Calculated properties

Task: estimate the PBE+D3(BJ) result for a V(Se)[0] center (next to 3 Ta) in Se4 Sn1 Ta1 (P-3m1) (24-atom supercell).
Answer: average outward breathing displacement of the defect's nearest neighbours 0.414 Å and largest displacement of a host atom 0.461 Å

Q: What does PBE give for a V(N)[0] center in Al1 In1 N1 Sb1 (R3m) (28-atom supercell)?
A: The average outward breathing displacement of the defect's nearest neighbours is -0.960 Å and the largest displacement of a host atom is 0.960 Å.

Q: What does PBE+D3(BJ) give for a neutral Se-on-S antisite (next to 3 Ta) in TaMoS2Se2 (P3m1) (24-atom cell)?
A: The average outward breathing displacement of the defect's nearest neighbours is 0.043 Å and the largest displacement of a host atom is 0.044 Å.

Task: estimate the PBEsol result for a Ge(Ti)[0] center (site 1 of 3) in ordered TiGe0.25Si1.75 (C2) (24-atom supercell).
Answer: average outward breathing displacement of the defect's nearest neighbours 0.109 Å and largest displacement of a host atom 0.174 Å

Task: estimate the rev-vdW-DF2 result for a neutral S vacancy (site 1 of 3) in Ga4SeS3 (P3m1) (under -0.8% of biaxial strain in the (0001) plane, 32-atom cell).
Answer: average outward breathing displacement of the defect's nearest neighbours -0.160 Å and largest displacement of a host atom 0.162 Å

Q: What does PBE give for a V(In)[0] center in Al1 In1 S3 (R-3) (30-atom supercell)?
A: The average outward breathing displacement of the defect's nearest neighbours is 0.025 Å and the largest displacement of a host atom is 0.138 Å.

Q: What does PBE give for a neutral Ag vacancy (site 1 of 2) in SrAg4CdO4 (C2) (30-atom cell)?
A: The average outward breathing displacement of the defect's nearest neighbours is 0.294 Å and the largest displacement of a host atom is 0.707 Å.

Q: What does PBEsol give for a v(V)[0] center in half-Heusler VCoSb (24-atom supercell)?
A: The average outward breathing displacement of the defect's nearest neighbours is 0.127 Å and the largest displacement of a host atom is 0.127 Å.